DFT results

Ta(cyclo[CCHCHCHCH])(CO)4 adsorbed on Si-terminated TaSi2(10-12) by optB88-vdW//rev-vdW-DF2 (remark: the same calculation in rev-vdW-DF2 missed its lab check; the surface itself rearranges) -> energy of formation from Ta(s), CH4(g), H2O(g) and H2(g) 11.17 eV
amorphous WO3 with 4.1 OH/nm² (model of the native oxide on W), reaction [C4H12NSi]H* + MoCl5 → [C4H12NSi]MoCl4* + HCl at a full inhibitor layer of bis(dimethylamino)dimethylsilane (bound by SiMe2(NMe2)2 + 2 H* → SiC4H13N* + C2H7N; 2.0 per nm²), A = 1.46 nm², P = 10 Pa by transition-state theory on rev-vdW-DF2//r2SCAN+rVV10 (remark: not checked against measurements; a product has no bond to the surface, and might desorb; one patch of a glass that a learned potential made; other bonds change too; the reference layer relaxed to a lower form; with estimated vibrations) -> common logarithm of the rate coefficient for the reverse process (per second) at 400 °C 6.6, E_a,des of the gaseous product at 400 °C (Arrhenius) 0.45 eV, log10 k in s⁻¹ for the product desorption step at 400 °C 11.4
gas-phase reaction CdMe2 + HF → CdMeF + CH4 by transition-state theory on ωB97M-V//PBE0-D3(BJ) (remark: not checked against measurements; the barrier from the reactants' complex may be much higher) -> log10 of the effective first-order rate constant in s⁻¹ for 100 Pa of coreactant at 200 °C 0.3, log10 of the effective first-order rate constant in s⁻¹ for 100 Pa of coreactant at 300 °C 1.0, log10 of the effective first-order rate constant in s⁻¹ for 100 Pa of coreactant at 400 °C 1.5
Ti2GaN (space group P63/mmc), r2SCAN lattice parameters and atomic positions by r2SCAN with spin–orbit coupling + Boltzmann transport with a constant relaxation time (remark: the same calculation in r2SCAN missed its lab check on Hall coefficients for a constant mean free path) -> ordinary low-field Hall coefficient R_H for B ∥ a at 295 K (negative for electrons) -5.49 ×10⁻¹⁰ m³/C, ordinary Hall coefficient R_0 in the low-field limit (T = 295 K, H ∥ c, negative for electrons) -3.76 ×10⁻¹⁰ m³/C, ordinary R_H at 295 K (low-field limit, directional average, negative if electron-like) -4.91 ×10⁻¹⁰ m³/C